Computed values

We ran r²SCAN on Lu1 O3 Ru1 [Pnma, no. 62] and found that its ΔE<sub>f</sub> is -2.40 eV per atom.
We ran r²SCAN on Al1 Os2 V1 [Fm-3m, no. 225] and found that its ΔE<sub>f</sub> is -0.57 eV per atom.
We ran r²SCAN+rVV10 on KNbI3 [C2/m] and found that its ΔE<sub>f</sub> is -0.92 eV per atom.
When Al1 Li1 Si1 [P6<sub>3</sub>mc, no. 186] is calculated with r²SCAN, the ΔE<sub>f</sub> is -0.22 eV per atom.
We ran r²SCAN on Ag1 Ca2 O3 [Immm, no. 71] and found that its ΔE<sub>f</sub> is -2.13 eV per atom.
When HfCl<sub>2</sub> (hafnium dichloride) [Pnma, no. 62] is calculated with GGA-PBE, the ΔE<sub>f</sub> is -1.51 eV per atom.
We ran r²SCAN on F6 Ir1 Ru1 [R-3, no. 148] and found that its ΔE<sub>f</sub> is -1.70 eV per atom.
We ran r²SCAN+rVV10 on NaLaS<sub>2</sub> (sodium lanthanum sulfide) [P-3m1, no. 164] and found that its ΔE<sub>f</sub> is -2.04 eV per atom.
When WO<sub>3</sub> (tungsten(VI) oxide) [P6, no. 168] is calculated with r²SCAN, the ΔE<sub>f</sub> is -2.25 eV per atom. Experimentally, WO3 (monoclinic, P21/c) has a formation enthalpy of -842.7 kJ/mol (298 K).
When Cr1 F6 Hg2 Mo1 [I4/mmm, no. 139] is calculated with GGA-PBE, the ΔE<sub>f</sub> is -1.80 eV per atom.
We ran GGA-PBE on NdRe2B2 [Fddd] and found that its ΔE<sub>f</sub> is -0.19 eV per atom.
When CsB6 [Pm-3m] is calculated with GGA-PBE, the ΔE<sub>f</sub> is 0.17 eV per atom.